* fluorinated wurtzite ZnO(10-10), with 11.9 F per nm², ligand transfer F* + CH3OH → OCH3* + HF, which hands OCH3 to a top Zn atom (originally bonded to 4 F and 1 O), 1.34 nm² cell: r²SCAN+rVV10 (remark: the surface is metastable, as it has a lower form) Bader charge of the reacting F atom at the transition state -0.75 e, Bader charge of the reacting H atom at the transition state 0.73 e, Bader charge of the reacting O atom at the transition state -1.17 e
* fluorinated α-Al2O3(0001), with 15.3 F per nm², ligand transfer F* + Si(CH3)3(OCH3) → OCH3* + SiF(CH3)3, which hands OCH3 to a top Al atom (originally bonded to 3 O and 3 F), 1.37 nm² cell: r²SCAN+rVV10 Bader charge of the reacting F atom at the transition state -0.89 e, Bader charge of the reacting Si atom at the transition state 2.97 e, Bader charge of the reacting O atom at the transition state -1.44 e